compound  symmetry  case  method  result
Ge2C  #20  -  GGA-PBEsol  bulk modulus 111 GPa
V2Cr2Al5  Immm  +2% biaxial strain in the (001) plane, other dimensions held  PBEsol+DMFT  largest lasting moment of a d shell in the paramagnet 1.352 μB; largest instantaneous moment of a d shell 2.448 μB; mass enhancement of the quasiparticles 2.132
CoI3  C2/m  +0.8% uniaxial strain along [010]  r²SCAN+rVV10  energy relative to the unstrained cell 0.315 meV/atom; uniaxial stress, positive in tension 0.449 GPa
CuAgSi4P6  #8  -  GGA-PBEsol  formation energy -0.18 eV per atom
In3Al2P4Sb  #160  -  GGA-PBEsol  volume 25.1 Å³ per atom
Na3P  #221  -  HSE  calculated smallest direct gap 1.110 eV; hole mass (harmonic mean over directions) 1.324 m_e; shear modulus (Hill average) 6.98 GPa; Young's modulus (Hill average) 18.04 GPa; elastic constant C11 42.10 GPa; elastic constant C12 0.70 GPa
Fe5RuPd4  #65  -3% biaxial strain in the (100) plane  PBEsol+DMFT  largest lasting moment of a d shell in the paramagnet 2.630 μB; largest instantaneous moment of a d shell 2.822 μB
NbSn3S5Se3  #8  at 1 GPa  GGA-PBEsol  density of states within about 0.4 eV of the Fermi level 0.295 states/eV per atom
Nb4SiC2P  P-6m2  -  GGA-PBEsol  formation energy -0.78 eV per atom
Nb7C2N5  #71  -1% biaxial strain in the (010) plane  GGA-PBEsol  volume 10.5 Å³ per atom
Rh3IrAl4  #123  -  HSE  density of states within about 0.2 eV of the Fermi level 0.161 states/eV per atom; shear modulus (Hill average) 128.4 GPa; Young's modulus (Hill average) 324.2 GPa; elastic constant C11 398.0 GPa; elastic constant C12 142.1 GPa; elastic constant C13 145.2 GPa
MgHf4InC2  #187  -  GGA-PBEsol  volume 17.5 Å³ per atom
Hf2Ta3Si4  #14  -  r²SCAN  lattice constant a 6.825 Å; lattice constant b 6.818 Å; lattice constant c 6.660 Å; density 11.50 g/cm³; mean distance to the nearest neighbour 2.553 Å; β of the conventional cell 109.4 °
Mg2MoInO6  #146  -1% biaxial strain in the (0001) plane  MS1  largest spin moment on one atom 0.855 μB; energy relative to the unstrained cell 2.593 meV/atom; mean in-plane stress, positive in tension -3.354 GPa
YLuN2  P-3m1  +2.4% biaxial strain in the (0001) plane, other dimensions held  WC  energy relative to the unstrained cell 20.69 meV/atom; mean in-plane stress, positive in tension 9.536 GPa
HfZrS3  #12  +2.4% uniaxial strain along [100]  r²SCAN  density of states within about 0.2 eV of the Fermi level 0.454 states/eV per atom; energy relative to the unstrained cell 4.268 meV/atom; uniaxial stress, positive in tension 2.827 GPa